Computed values

## Ca₃La₈N₉H₂(100) (P1̄, #2)
r2SCAN+rVV10 results
surface energy: 0.95 J/m²

## La₂TeI₂ (R3̄m, #166)
vdW-DF3-opt2 results
volume: 37.8 Å³ per atom